First-principles data

Formula  Case  Method  Remark  Result
Al(C₂H₅)₃ on the Al/Ni-terminated (110) surface of NiAl at an initial C₂H₅ coverage of 5.3 nm⁻²  periodic surface cell of 0.94 square nanometres  r2SCAN+rVV10//rev-vdW-DF2  the same calculation in rev-vdW-DF2 missed its lab check on clean surfaces; the layer rearranges into a lower form than its reference; an adsorbed state may be short-lived; it binds differently on the clean surface  adsorption energy difference from the bare surface (positive if weaker) 0.69 eV
β-Si₃N₄(0001) terminated with 6.0 NH₂ and 6.0 NH groups per nm²  reaction N-H* + SiH4 → N-SiH3* + H2 (first ligand exchange), 1.50 nm² simulation cell  ωB97M-V//r2SCAN+rVV10  not checked against measurements  E_ads before reaction (negative = bound) -0.27 eV; ΔE_rxn from the separated reactants to the separated products -0.57 eV; reaction energy from separated reactants to adsorbed products, before desorption -0.64 eV; energy of desorption of the gaseous product 0.07 eV
gaseous RuCl(NH2)  name: amidochlororuthenium  ωB97M-V//ωB97X-D3(BJ)  -  triplet–quintet electronic energy gap, E(triplet) − E(quintet) 0.33 eV
polar orthorhombic (Pca21) HfO2 with Ca on 3.12% of the cation sites and compensating vacancies on 1.56% of the O sites  (111) film at -2% biaxial strain, one quasi-random Hf31CaO63 cell, uniform polarization reversal with the polar and spacer layers swapping roles  HSE06 on r2SCAN+rVV10 geometries  -  calculated band gap (at the transition state) 5.52 eV
ZrCp(NMe2)3 adsorbed on 4H-SiC(0001), with one H on each top Si atom  not dissociated, surface concentration 1.02E14 cm-2  r2SCAN+rVV10  -  shortest nonbonded H···H distance between adsorbate and surface 2.32 Å; largest Δd(Zr-C) on adsorption -0.043 Å; largest Δd(Zr-N) on adsorption 0.027 Å
chlorine–tantalum neutral-atom pair in isolation  lowest-lying state found, classical elastic scattering, repulsive part of the interaction, Cl initially at rest, vs. Ta lab kinetic energy  scalar-relativistic r2SCAN  not checked against measurements  cross-section for nuclear stopping at an energy of 610 eV 690 eV Å²; cross-section for nuclear stopping at an energy of 1831 eV 1280 eV Å²; cross-section for nuclear stopping at an energy of 6104 eV 2260 eV Å²; cross-section for nuclear stopping at an energy of 18313 eV 3500 eV Å²
bare Mo(110) versus amorphous HfO2 with 6.7 OH per nm²  initial uptake of MoO2Cl2 after the inhibitor 3-hexyne (100 Pa; a full layer wherever it stays), precursor at 10 Pa  transition-state theory on optB88-vdW//r2SCAN+rVV10 (no better than guessing on published processes)  r2SCAN+rVV10 missed its lab check on sticking probabilities; first steps on ideal surfaces, not a film's selectivity; one patch of a glass that a learned potential made; this approach missed its lab check on selectivity; uptake on Mo(110) is rough  log10(R_Mo(110)/R_HfO₂) for uptake at 250 °C -5.3; log10(R_Mo(110)/R_HfO₂) for uptake at 400 °C -5.2; log10(R_Mo(110)/R_HfO₂) for uptake at 550 °C -5.2
ZnO in the flat-layer P6_3/mmc-type hexagonal structure (planarity imposed), 25% of cation sites occupied by Mg  relaxed lattice parameters and positions (zero stress), one Zn₃₆Mg₁₂O₄₈ SQS, no configurational averaging  r2SCAN meta-GGA  not checked against measurements  relative energy with respect to the wurtzite phase 71.2 meV per formula unit
reaction TiCl4(g) + 1/2 Si2Cl6(g) + 7/2 H2(g) → TiSi(s) + 7 HCl(g)  -  CCSD(T) with measured sublimation enthalpies and rev-vdW-DF2's formation energy of the solid  -  298 K reaction enthalpy 4.67 eV
gaseous WCp  name: (cyclopentadienyl)tungsten  PBE0-D3(BJ)//ωB97X-D3(BJ)  the doublet is spin-contaminated, so the true gap may differ much; a ground state's spin is unsure; a structure keeps a stray imaginary mode  E_el(doublet) − E_el(quartet) 0.34 eV
alpha-Al₂O₃  point defect v_O, μ_tot(q = +1) = 1 μB, μ_tot(q = 0) = 0 μB  HISS  such barriers missed their lab check, and real ones can be far lower  classical barrier to electron trapping by the defect in charge state +1, from configuration-coordinate curves 1.58 eV; electron capture barrier from Marcus theory (initial charge state +1) 1.18 eV; height of the crossing point above the initial-state minimum in the configuration coordinate diagram, hole capture at q = 0 1.35 eV; Marcus barrier for valence-band hole capture by the 0 charge state 1.36 eV
a free-standing (011) film of 8 cation layers cut from antipolar orthorhombic (Pbca) ZrO2  indexed on a 10.1 × 5.3 × 5.1 Å cell, with 6 H2O taken up on each face per 74 Å² cell  r2SCAN+rVV10  not checked against measurements; sensitive to the arrangement of H; the k-mesh can miss a band edge  ionisation potential averaged over the two faces 5.96 eV; depth of the conduction band minimum below the vacuum level, averaged over both faces 1.69 eV; calculated band gap (counting any surface states) 4.27 eV
heavily zinc-doped GaAs (F-43m, 1.4×10²¹ dopant atoms/cm³ on 6.25% of the gallium sites)  periodically doped with neutral impurities, r2SCAN cell parameters from before doping, excluding SOC  LAK on r2SCAN geometries  not checked against measurements  doping-induced valence band edge shift (aligned at the host cores) 0.141 eV; fraction of spectral weight preserved at the valence band edge 97 %; Zn share of the VB edge 3.4 %; CBM energy of the doped crystal relative to the pristine CBM, after alignment at the host cores 0.121 eV; Bloch character retained by the conduction band edge 97 %; Zn contribution to the conduction band minimum 1.4 %
amorphous InGaZnO4  O atom (bonded to 2 Ga and 2 Zn; 2.80 Å from the defect) at an O vacancy holding one H (charge +1; as H on metal; the missing O was bonded to 1 In, 1 Ga and 2 Zn; nearest metals Zn at 2.1 Å, Ga at 2.1 Å, In at 2.1 Å, Zn at 2.3 Å and Zn at 3.3 Å)  r2SCAN meta-GGA  such values missed their lab check; a learned potential made the glass  C_Q(¹⁷O) -2.93 MHz; electric field gradient asymmetry parameter 0.25
vaporization of solid ZrF₄ to ZrF₄(g)  framework structure, space group P42/m, 8 formula units per primitive cell  r2SCAN+rVV10//rev-vdW-DF2  the same calculation in rev-vdW-DF2 missed its lab check on differences between like compounds  magnitude of the static lattice energy (vibrations neglected) 261.7 kJ/mol; enthalpy change on sublimation at 298 K 257.3 kJ/mol
polar dissociation of an isolated SiHClBrI molecule to SiHBrI⁺ and Cl⁻ by electron impact  -  r2SCAN-D4//ωB97X-D3(BJ)  not checked against measurements  0 K thermochemical threshold energy 8.45 eV
Si-N bond scission by aqueous H₃PO₄ in Si(NH₂)₂F-N(SiH₃)₂ (a model cluster for Si3N4)  with 3 extra explicit water molecules and 1 M etchant, via an associative route  ωB97M-V/C-PCM//B3LYP-D4  this method missed its lab check; the change with temperature is unreliable; probably overstates the barrier, as another protonated group would leave first; ωB97M-V's Si-N barriers are far below those from measured etch rates  log10 of the pseudo-first-order Eyring rate constant per bond in s⁻¹ at 80 °C and 1 mol/L etchant 4.4; log10 of the pseudo-first-order Eyring rate constant per bond in s⁻¹ at 160 °C and 1 mol/L etchant 5.7
single molybdenum adatom on the (111) surface of rhodium with quarter-monolayer chlorine coverage  -  DFT (PBEsol)  the adatom is metastable, as it's lower once it enters or rearranges the surface; the added element's arrangement is assumed  closest Rh separation at the energetically most favourable adsorption site 2.26 Å; height above the topmost atom of the clean surface at the most stable adsorption site -0.03 Å; Bader charge at the preferred adsorption site 1.18 e; abs(m_s) of the adatom from Hirshfeld partitioning, lowest-energy adsorption site 0.00 μ_B
amorphous InGaZnO_x (In/Ga/Zn molar ratio 5/1/3)  O atom (neighbours In at 2.07 Å (which has 5 O), In at 2.12 Å (6 O), In at 2.23 Å (5 O), In at 2.28 Å (5 O); 2.43 Å from the defect) at an O vacancy (charge +2; the missing O was bonded to 3 In; nearest metals In at 2.1 Å, In at 2.4 Å, In at 2.5 Å, Ga at 3.1 Å and Zn at 3.5 Å)  HSE06 ΔSCF on r2SCAN geometries  not checked against measurements; a learned potential made the glass; without the cell's charged background, about 0.2 eV higher per unit of positive charge  oxygen 1s core-level binding energy minus its mean value in the film without defects 0.33 eV
bare Ru(0001) vs. methylated a-SiO₂ as a SiOCH model (2.8 nm⁻² Si-CH₃, 1.4 nm⁻² OH)  initial uptake of (benzene)(1,3-cyclohexadiene)ruthenium after the inhibitor aniline (100 Pa; a full layer wherever it stays), at 10 Pa precursor  transition-state theory on r2SCAN+rVV10 (no better than guessing on published processes)  this method missed its lab check on sticking probabilities; first steps on ideal surfaces, not a film's selectivity; one patch of a glass that a learned potential made; the limits are for a further step that takes 1 s or no time; the slab may have a lower form; this approach missed its lab check on selectivity; uptake on Ru(0001) is rough; uptake on SiOCH is rough  lower limit of the common logarithm of the Ru(0001)-to-SiOCH uptake-rate ratio at 150 °C 6.0; lower limit of the common logarithm of the Ru(0001)-to-SiOCH uptake-rate ratio at 250 °C 5.1; lower limit of the common logarithm of the Ru(0001)-to-SiOCH uptake-rate ratio at 350 °C 4.5; upper estimate of log10 of the uptake rate on Ru(0001) relative to SiOCH at 150 °C 8.5; upper estimate of log10 of the uptake rate on Ru(0001) relative to SiOCH at 250 °C 9.6; upper estimate of log10 of the uptake rate on Ru(0001) relative to SiOCH at 350 °C 10.4
short-circuited SrVO₃/KNbO₃/SrVO₃ (001) capacitor with a tetragonal P4mm film and SrO-terminated electrodes  NbO₂-terminated film of 17 cation planes, cubic perovskite SrVO₃ electrodes coherently strained to the film, sharp interfaces, monodomain  LDA on r2SCAN+rVV10 geometries  the same calculation in HSE06 missed its lab check; sensitive to the k-mesh; carriers spilled into the film in r2SCAN+rVV10, so barriers and fields reflect a pinned band edge, not the interface  Schottky barrier for electrons Φ_Bn (P away from the contact) -0.28 eV; E_C − E_F at the interface that the polarisation points towards -0.41 eV; E_F − E_V at the interface that the polarisation points away from 1.80 eV; hole Schottky barrier height with polarization pointing toward the interface 1.92 eV
amorphous InGaZnO_x (In/Ga/Zn molar ratio 3/1/1)  O atom (bonded to 2 In, 1 Ga and 1 Zn; 3.46 Å from the defect) at an O vacancy (charge 0; the missing O was bonded to 2 In and 2 Zn; nearest metals In at 1.7 Å, Zn at 2.1 Å, In at 2.2 Å, Zn at 2.6 Å and Ga at 3.2 Å)  LAK on r2SCAN geometries  such values missed their lab check; a learned potential made the glass  C_Q(¹⁷O) -2.31 MHz
gas-phase reaction P(vinyl)3 → PH(vinyl)2 + C2H2  -  ωB97M-V//PBE0-D3(BJ)  not checked against measurements  ΔH_rxn at 298 K 165.2 kJ/mol; ΔG (298 K, 1 bar) 119 kJ/mol; ΔG (500 K, 1 bar) 87 kJ/mol; ΔG (700 K, 1 bar) 54 kJ/mol
copper interstitial in amorphous HfO₂  q = 0, ensemble mean over amorphous models, lowest-energy site in each  PBEsol on r2SCAN geometries  not checked against measurements; a learned potential made the glass; charge or spin leaves the guest in some cells; the glass settled further in some cells  dissolution energy relative to bulk Cu 2.29 eV; solution energy relative to a free copper atom -1.78 eV